Nb4CoSi (space group P4/mcc) | DFT (r2SCAN) | theoretical density 7.97 g/cc | signed distance to the hull of all other phases (positive above) 25 meV/atom | cohesive energy 6.20 eV per atom | DOS(E<sub>F</sub>) 0.87 per eV per atom
Ga<sub>2</sub>SbP (space group I-42d, #122) | Boltzmann equation in r²SCAN | Wigner coherence term as a fraction of the total lattice thermal conductivity at 300 K (r2SCAN, Boltzmann transport) 0.50 % | r2SCAN Boltzmann-transport lattice thermal conductivity anisotropy (highest/lowest direction) at 300 K 1.12 | lattice thermal conductivity along the least conductive direction at 300 K (BTE, r2SCAN) 25.44 W/m·K | r2SCAN average phonon linewidth-to-frequency ratio at 300 K 0.5 % | average lattice thermal conductivity at 300 K from the Boltzmann transport equation with r2SCAN 27.52 W/m·K
Ca<sub>7</sub>Si<sub>16</sub>O<sub>39</sub> (space group R-3, #148) | DFT (r2SCAN) | calculated band gap 5.86 eV
OsRh3Be16Al4 (space group P3m1) | DFT (r2SCAN) | phonon-limited resistivity at 300 K along the most conductive direction (r2SCAN) 17.24 uOhm cm | maximum-to-minimum directional resistivity ratio from the r²SCAN functional 2.25 | ρ<sub>ph</sub>(77 K) from Ziman's formula with r2SCAN 1.10 uOhm cm | phonon-limited TCR at 300 K 0.538 % per K | Drude momentum relaxation time at T = 300 K calculated with r²SCAN 36.3 fs | intraband plasma energy at the r2SCAN level 2.52 eV
Nb<sub>6</sub>InSi (space group F4<sub>1</sub>32, #210) | DFT (r2SCAN) | formation energy -0.25 eV per atom
Y<sub>6</sub>Bi<sub>5</sub>Te<sub>7</sub> (space group Pmm2, #25) | r²SCAN+rVV10 | formation energy -1.17 eV per atom
Zn2Ga2O5 (space group Cm), temperature: 300 | DFT (r2SCAN) | maximum directional lattice thermal conductivity at 300 K from the Boltzmann transport equation with r2SCAN 20.02 W/m·K | isotope-pure κ<sub>ph</sub> at T = 300 K, averaged over directions (BTE, r2SCAN) 13.40 W/m·K | four-phonon contribution to the total scattering rate of heat-carrying phonons at 300 K (BTE, r2SCAN) 11.0 % | phonon mean free path at 50% cumulative lattice thermal conductivity at 300 K (BTE, r2SCAN) 69.0 nm | lattice thermal conductivity along the a axis at 300 K from the Boltzmann transport equation with r2SCAN 10.21 W/m·K | r2SCAN lattice thermal conductivity κ<sub>L</sub> in the b direction at 300 K from the phonon Boltzmann equation 20.02 W/m·K
Na<sub>7</sub>Ca<sub>2</sub>Pd (space group P4/nmm, #129) | DFT (r2SCAN) | theoretical density 1.68 g/cc | signed distance to the hull of all other phases (positive above) 24 meV/atom | cohesive energy 1.72 eV per atom | DOS(E<sub>F</sub>) 0.43 per eV per atom
(103) RuIr<sub>2</sub>O<sub>6</sub> surface (space group P4<sub>2</sub>/mnm, #136) | DFT (r2SCAN) | WF 5.32 eV
CdInGeAsSeCl<sub>2</sub> (space group P-3m1, #164) | hybrid DFT (HSE06) | calculated minimum direct energy gap 1.80 eV
KGa5SnAsP5 (space group P3m1) | hybrid DFT (HSE06) | calculated band gap 1.13 eV
BaNdMgTaO6 (space group P21) | DFT (r2SCAN) | theoretical density 7.43 g/cc | signed distance to the hull of all other phases (positive above) 15 meV/atom
Y<sub>6</sub>BeI<sub>12</sub> (space group R-3, #148) | DFT (r2SCAN) | theoretical density 4.62 g/cc | cohesive energy 3.69 eV per atom
(111) zinc-blende boron monophosphide surface | DFT (r2SCAN) (remark: may be polar) | surface energy σ 2.73 J/m²
PbTiMoO<sub>6</sub> (space group P3, #143) | r²SCANh | calculated minimum direct energy gap 3.44 eV | theoretical density 5.96 g/cc
AcMgCdAl2 (space group I-4m2) | DFT (r2SCAN) | rigidity modulus 43 GPa | modulus of elasticity in tension 104 GPa